Calculated properties

Calculations on TiNi4 [I4/m] with HSE yield an elastic constant C33 of 250.2 GPa, an elastic constant C44 of 100.5 GPa, a Poisson's ratio (Hill average) of 0.362, a longitudinal speed of sound in a polycrystal of 5.877 km/s, a transverse speed of sound in a polycrystal of 2.736 km/s and an elastic Debye temperature of 409.1 K.
Calculations on CuNi4AlP [P4/mmm] with GGA-PBEsol yield an elastic constant C33 of 288.9 GPa, an elastic constant C44 of 87.17 GPa, a Poisson's ratio (Hill average) of 0.317, a longitudinal speed of sound in a polycrystal of 6.403 km/s, a transverse speed of sound in a polycrystal of 3.316 km/s and an elastic Debye temperature of 491.9 K.